Simulation summary

At the r²SCAN+rVV10//rev-vdW-DF2 level, the reaction HCOOH* → COOH* + H* on Mo(321) precovered with 9.0 CO per nm² (1.11 nm² cell) (remark: the same calculation in rev-vdW-DF2 missed its lab check on clean surfaces' barriers; the surface itself rearranges; the layer has a lower arrangement that the search missed; the layer rearranges into a higher form than its reference, and a lower one may exist; the search may have missed a lower arrangement of the layer) shows a transition-state energy relative to the adsorbed reactant of 0.59 eV.

At the rev-vdW-DF2//r²SCAN+rVV10 level, the etch step *OH + *OH → *O + H2O(g) (H2O forming from OH and a neighbouring OH; once the site has reacted with 2 HBr) on clean (001) facet of m-WO₃ (1.08 nm² cell) (remark: not checked against measurements) shows a desorption energy (E_des) of the gas-phase product of 0.69 eV.

At the r²SCAN+rVV10 level, an F atom (in F4S, which has no bond to the surface; bonded to S; accepting an H bond from N; one of 2 alike) of reacted SF6 (split into F4S (with no bond to the surface) and 2 × F (on Ti)) on TiN(111), with a full layer of NH in the places of the next N (coverage 1.08 per nm²) (remark: an idealized termination; other products may be lower) shows a F-S bond distance of 1.78 Å, a H···A hydrogen-bond length (accepted from N) of 1.97 Å and a vertical distance above the highest heavy atom of the adsorbate-free surface of 2.7 Å.

According to r²SCAN ΔSCF on r²SCAN+rVV10 geometries, a surface Si atom (bonded to 3 C, and to S of the adsorbate; 0.1 Å below the adsorbate-free surface's top heavy atom) beside intact adsorbed EtSH on 4H-SiC slab with a bare (112̄0) face (coverage 0.93 per nm²) (remark: its lab check passed, but had no case like this; at best metastable, as a reacted form is lower) has a Si 2p3/2 core-level binding energy (CLBE, from the surface's pre-adsorption vacuum level, aligned to one measured peak) of 105.65 eV, a binding energy offset of the silicon 2p3/2 photoemission peak from the substrate's own peak of 0.11 eV, an initial-state Si 2p3/2 chemical shift referenced to the substrate signal of 0.03 eV and a screening component of the substrate-referenced silicon 2p3/2 binding-energy shift of 0.08 eV.

At the PBEsol on HSE06 geometries level, Sn at a substitutional site neighboring Pt at a substitutional site in c-silicon (charge +1, spin 1/2, about Cs symmetry, nucleus: Si with 4 Si at 2.35 Å, 3.76 Å from the atom with the most spin, mean of 2 alike) (remark: the isotropic part lacks core polarization) shows a ²⁹Si isotropic hyperfine coupling constant of -16.1 MHz and an axial spin-dipolar term b of the ²⁹Si A-tensor (A∥ = a_iso + 2b) of -3.72 MHz.

According to DFT-PBEsol, the band of the Mo-Cl stretch of Cl bonded to Mo (one mode per cell) at the reacting site after the step O-H* + O-MoCl4* → (O)2MoCl3* + HCl (earlier: MoCl5 binds at O-H and loses Cl as HCl) on SiO₂ (amorphous, surface OH: 4.1 nm⁻²) (1.5 nm² cell) (remark: such values missed their lab check in r2SCAN+rVV10; one small patch, and a learned potential made the glass; another conformer than in r2SCAN+rVV10; the product may have lower forms; less sure, as it couples to atoms that were held) has a harmonic frequency of 393 cm-1.

According to r²SCAN ΔSCF on r²SCAN+rVV10 geometries, a Ta atom (in Cl4Ta; bonded to 4 Cl, and to O of the surface) of the adsorbed product of the step O-H* + TaCl5 → O-TaCl4* + HCl on hydroxylated hexagonal La2O3(0001), with 10.0 OH per nm² (coverage 0.83 per nm²) (remark: not checked against measurements; one of several forms of this termination; the surface is metastable, as it has a lower form; the product may have lower forms; less sure for a transition metal in a compound) has an initial-state component of the Ta 4f7/2 binding energy shift with respect to Ta coordinated by 5 Cl atoms in gaseous TaCl₅ of -1.84 eV.

At the DFT-r2SCAN level, an O atom (bonded to 3 In and 1 Zn; 2.87 Å from the defect) at interstitial H (charge -1; as a hydroxyl; nearest metals Zn at 2.4 Å, In at 2.6 Å, In at 2.6 Å, In at 2.7 Å and In at 2.9 Å) in a-InZnO (In:Zn = 5:1) (remark: not checked against measurements; a learned potential made the glass; metals trap two of the electrons, and in HSE06 such forms are almost never as stable as charge +1; includes a lasting rearrangement of the glass; without the cell's charged background, about 0.2 eV higher per unit of positive charge; with the core hole its sign may differ) shows a ΔEB(O 1s, initial state) with respect to the pristine-film O average of 0.14 eV and an initial-state chemical shift of the O 1s XPS binding energy from the same atom's defect-free value of 0.02 eV.

According to PBEsol on HSE06 geometries, the Cu interstitial neighboring Sr on the Hf site in monoclinic hafnia (charge +2, spin 1/2, about C1 symmetry, nucleus: Hf with 7 O at 2.01 to 2.45 Å, 2.04 Å from the atom with the most spin) has a net unpaired spin inside the atomic Voronoi polyhedron of -0.010 electrons.

According to PBEsol on HSE06 geometries, Mn on the Ga site neighboring Cd on the Ga site in wurtzite gallium nitride [No. 186] (charge -1, spin 2, about Cs symmetry, nucleus: Ga with 4 N at 1.95 Å, 3.18 Å from the atom with the most spin, mean of 2 alike) (remark: the isotropic part lacks core polarization) has an A_iso(⁶⁹Ga) of 13.8 MHz and a b(⁶⁹Ga) (axial hf term, A∥ = a + 2b) of 0.76 MHz.

At the RPBE//rev-vdW-DF2 level, CH₃OH on Cp-precovered Ir(211) (1.6 Cp/nm²) (1.82 nm² cell) (remark: the same calculation in rev-vdW-DF2 missed its lab check on clean surfaces; the clean surface's cell may differ in width) shows an adsorption energy difference from the bare surface (positive if weaker) of 0.20 eV.

At the PW6B95-D3(BJ)//ωB97X-D3(BJ) level, the gas-phase insertion TiF4 + GeH2 → Ti(GeH2F)F3 (remark: the same calculation in ωB97M-V missed its lab check on transition metals' reaction enthalpies; the bond is only partly broken in the product) shows a molar reaction enthalpy ΔrH at T = 298 K of -50.4 kJ mol⁻¹.

According to r²SCAN ΔSCF on r²SCAN+rVV10 geometries, an N atom (in C2H8AlN2; bonded to 2 H and N; accepting an H bond from N) of the adsorbed product of the step N-AlEt2* + N2H4 → N-AlEt(NHNH2)* + C2H6 (earlier: AlEt3 monomer binds at N-H and loses Et as C2H6) on AlN(10-10), with one NH2 on each top Al and one H on each top N (coverage 1.08 per nm²) (remark: not checked against measurements; the product may have lower forms) has a N 1s BE shift (reference: N attached to N and 2 H in N₂H₄ vapor) of -1.90 eV, a N 1s chemical shift in the initial-state approximation, referenced to nitrogen bonded to 2 H and one N in the free N₂H₄ molecule of -0.23 eV and a final-state contribution to the N 1s core-level shift relative to N bonded to 2 H and N in gas-phase N₂H₄ of -1.67 eV.

At the PW6B95-D3(BJ)//ωB97X-D3(BJ) level, the gas-phase reaction MoF₅ + HCOOH → Mo(HCOO)F₄ + HF (remark: the same calculation in ωB97M-V missed its lab check on transition metals' reaction enthalpies) shows a molar reaction enthalpy ΔrH at T = 298 K of -20.3 kJ mol⁻¹.

According to DFT-r2SCAN, substitutional Ti on the Al site at the Σ5(210)[001] symmetric tilt grain boundary of CsCl-type NiAl (1.36 solute atoms per nm²) (remark: not checked against measurements) has a segregation energy relative to the equivalent site in bulk NiAl (negative if bound), most stable site of -0.67 eV.

According to r²SCAN+rVV10, the reaction H* + H* → H2(g) (recombinative desorption) at two top atoms that face each other across a trough (In-H and As-H) on otherwise clean InAs(110) (1.57 nm² cell) (remark: this method missed its lab check on barriers) has a forward activation energy of 0.61 eV and a reverse barrier from the adsorbed products of 1.10 eV.

According to DFT-r2SCAN, an O atom (bonded to 2 In and 1 Zn; 3.50 Å from the defect) at interstitial H (charge +1; as a hydroxyl; nearest metals Zn at 2.4 Å, Zn at 2.4 Å, Zn at 2.7 Å, In at 2.8 Å and Ga at 2.9 Å) in amorphous InGaZnO4 of low density (5.24 g/cm³) (remark: such values missed their lab check; a learned potential made the glass; includes a lasting rearrangement of the glass) has a ¹⁷O NMR quadrupolar coupling parameter C_Q of 6.27 MHz and an EFG tensor asymmetry of 0.54.

According to HSE06 ΔSCF on r²SCAN geometries, a hydroxyl's O at interstitial H (charge -1; with two electrons trapped on metals) in amorphous oxide with a metal composition of In:Ga:Zn = 1:1:4 (remark: a learned potential made the glass; most sites may ionize in a larger cell; some sites aren't minima in HSE06; some sites include a lasting rearrangement of the glass; most sites are probably less stable than at charge +1) has a site-to-site variation (1σ) in the O 1s core-level shift across 26 sites of 0.56 eV.

According to r²SCAN+rVV10, a polar tetragonal (P4mm) KNbO₃(001) slab between the (001) faces of two short-circuited vanadium electrodes (17 cation planes thick, ending in KO, bcc V strained to fit the film, started as one domain, polarity named as it started, planes counted from the interface that the polarization points away from) (remark: not checked against measurements; the electrode is strained by up to 5.8%; the film split into two opposed domains, so its polarization and field are only means) has a mean net Bader charge on the cations of cation layer 7 of 0.83 e, a mean net Bader charge on the cations of cation layer 8 of 2.82 e, a mean net Bader charge on the cations of cation layer 9 of 0.83 e, a mean net Bader charge on the cations of cation layer 10 of 2.80 e, a mean net Bader charge on the cations of cation layer 11 of 0.83 e and a mean net Bader charge on the cations of cation layer 12 of 2.80 e.

According to ωB97X-D3(BJ), the reaction CuI + (CH₃)₃CNH₂ → Cu((CH₃)₃CNH) + HI in the gas phase has a length of the new copper–nitrogen bond in the first reaction product of 1.83 Å, a MBO of the newly formed Cu–N bond in product 1 of 0.96, a Hirshfeld partial charge on the Cu atom of the first product of 0.35 e, a length of the new hydrogen–iodine bond in the second reaction product of 1.61 Å and a H-I Mayer BO (bond formed, product 2) of 0.99.

At the r²SCAN molecular dynamics level, the recoil ejection of In from the surface of clean InP(110) surface (kick 25° from the outward normal at a random open azimuth to the In atom, which has 3 In-P bonds to the surface and lies 0.64 Å below the highest atom, 1.47 nm² cell at 0 K) (remark: not checked against measurements; from the kinematics of one elastic head-on hit from behind, so not a sputtering threshold) shows a lowest helium ion kinetic energy that can impart the threshold recoil of 50.7 eV, a lowest neon ion kinetic energy that can impart the threshold recoil of 13.0 eV, a lowest argon ion kinetic energy that can impart the threshold recoil of 8.61 eV, a lowest krypton ion kinetic energy that can impart the threshold recoil of 6.76 eV, a lowest xenon ion kinetic energy that can impart the threshold recoil of 6.63 eV and a minimum electron kinetic energy needed to reach the recoil threshold of 273 keV.

At the RPBE//rev-vdW-DF2 level, Si₃H₈* → SiH₃SiHSiH₃* + H* on Ni-precovered, Si-terminated NiSi₂(111) (15.6 Ni/nm²) (1.15 nm² cell) (remark: the surface itself rearranges; an adsorbate has partly split; an adsorbed state may be short-lived; the barrier may be far too high, as the path may not begin at the reactant's lowest pose) shows a reverse barrier referenced to the products adsorbed separately of 0.04 eV.

At the DFT-HSE06 level, C on O's site next to Nb on Zr's site in monoclinic ZrO2 [P21/c] (charge 0, spin 1/2, on the O site with 4 Zr at a mean 2.21 Å, about C1 symmetry, nucleus: O with 3 Zr at 2.05 to 2.17 Å, 2.95 Å from the atom with the most spin) (remark: this charge is never the stable one) shows an isotropic hyperfine interaction with the oxygen-17 nucleus of -6.71 MHz, an axial component of the ¹⁷O hyperfine tensor, (A∥ − A_iso)/2 of -3.39 MHz, a ¹⁷O quadrupole coupling constant of -0.62 MHz, an asymmetry parameter of the electric-field-gradient (EFG) tensor of 0.19, a net unpaired spin inside the atomic Voronoi polyhedron of 0.023 electrons and a s contribution to the site's PAW-sphere spin magnetisation of 0.001 electrons.

According to DFT-r2SCAN, a Zn atom (bonded to 4 O; 3.94 Å from the defect) at an O vacancy (charge +2; the missing O was bonded to 3 In and 1 Zn; nearest metals In at 2.2 Å, In at 2.4 Å, Zn at 2.7 Å, In at 2.7 Å and Zn at 2.9 Å) in amorphous In-Ga-Zn oxide (In:Ga:Zn = 3:1:1) (remark: not checked against measurements; a learned potential made the glass; without the cell's charged background, about 0.2 eV higher per unit of positive charge; with the core hole its sign may differ) has a ΔEB(Zn 1s, initial state) with respect to the pristine-film Zn average of 0.04 eV and an initial-state chemical shift of the Zn 1s XPS binding energy from the same atom's defect-free value of 0.03 eV.

According to r²SCAN molecular dynamics, the recoil ejection of Ga from the surface of reconstructed bare β-Ga₂O₃(010) (kick 25° from the outward normal at a random open azimuth to the Ga atom, which has 4 Ga-O bonds to the surface and lies 0.29 Å below the highest atom, 1.37 nm² cell at 0 K) (remark: not checked against measurements; a weaker kick sends it skimming sideways, and might free it in the end; from the kinematics of one elastic head-on hit from behind, so not a sputtering threshold) has a lowest helium ion kinetic energy that can impart the threshold recoil of 72.3 eV, a lowest neon ion kinetic energy that can impart the threshold recoil of 21.3 eV, a lowest argon ion kinetic energy that can impart the threshold recoil of 16.0 eV, a lowest krypton ion kinetic energy that can impart the threshold recoil of 15.0 eV, a lowest xenon ion kinetic energy that can impart the threshold recoil of 16.4 eV and a minimum electron kinetic energy needed to reach the recoil threshold of 351 keV.

According to r²SCAN-D4//ωB97X-D3(BJ), gaseous W(CO)2 (name: dicarbonyltungsten) has an adiabatic electron affinity of 1.65 eV.

At the harmonic transition-state theory on r²SCAN+rVV10//rev-vdW-DF2 level, the reaction Rh(hfac)(CO)2* → Rh(hfac)(CO)* + CO* on Rh(111) precovered with 7.6 O per nm² (1.57 nm² cell, hfac: hexafluoroacetylacetonate) (remark: the same calculation in rev-vdW-DF2 missed its lab check on clean surfaces' barriers; the layer rearranges into a higher form than its reference, and a lower one may exist; the layer has a lower arrangement that the search missed; the search may have missed a lower arrangement of the layer; the slab's lower magnetic state isn't used; may be too fast, as any rise to the separated fragments isn't counted) shows a log10 of the rate constant of the forward reaction in s⁻¹ at 200 °C of 8.4, a log10 of the rate constant of the forward reaction in s⁻¹ at 300 °C of 9.2 and a log10 of the rate constant of the forward reaction in s⁻¹ at 400 °C of 9.8.

At the r²SCAN+rVV10 level, one S atom on free-standing pristine monolayer 1H-MoS2 (at the transition state for passing through) (remark: bonds of the sheet break open; the guest pulls one of the sheet's atoms from its place; changing places with one of the sheet's atoms may be far easier) shows a highest harmonic normal-mode frequency of the guest with all host atoms fixed of 549 cm-1, a harmonic frequency of the adsorbate's 2nd highest mode (frozen substrate) of 511 cm-1 and a partial-Hessian harmonic wavenumber of the guest, 3rd highest mode, imaginary reported as negative of -128 cm-1.

According to ωB97M-V/C-PCM//B3LYP-D4, the aqueous oxidation of the Si-Si bond of SiF3-SiH(SiH3)2 (a cluster model of silicon) by H2O2 (3 further explicit waters, etchant at 1 mol/L, multistep oxidation) (remark: this method missed its lab check; the change with temperature is unreliable) has a lg(k/s⁻¹) per bond from Eyring theory at 80 °C and c(etchant) = 1 mol/L of 0.7.

According to rev-vdW-DF2, the reaction Sc(N(CH3)2)3(g) + SiH3CH3(g) → ScSi(s) + 3 CH3NCH2(g) + 5/2 H2(g) + CH4(g) (remark: this method missed its lab check, putting depositions too far uphill) has a reaction energy from total electronic energies of 2.36 eV, a reaction free energy ΔG(T = 200 °C, pi = 1 bar for each gas) of -0.84 eV, a reaction free energy ΔG(T = 300 °C, pi = 1 bar for each gas) of -1.42 eV and a reaction free energy ΔG(T = 400 °C, pi = 1 bar for each gas) of -1.99 eV.

According to HSE06 on r²SCAN geometries, a Zn atom (bonded to 4 O; 3.67 Å from the defect) at interstitial H (charge -1; as H on metal; nearest metals Ga at 1.6 Å, Zn at 1.9 Å, Ga at 3.0 Å, Ga at 3.2 Å and Ga at 3.2 Å) in a-GaZnO (Ga:Zn = 5:1) (remark: such values missed their lab check; a learned potential made the glass; usually not the lowest form at this charge) has a ⁶⁷Zn quadrupolar coupling constant C_Q of 34.2 MHz.

At the DFT-r2SCAN level, Ti on the Hf site neighboring P on the Si site in hafnium silicate [No. 141] (charge +1, C2v symmetry, local vibrational mode: the only one) (remark: its lab check passed, but had no case like this; may lie within the host's longitudinal optical band) shows a harmonic vibrational frequency of 1133 cm-1.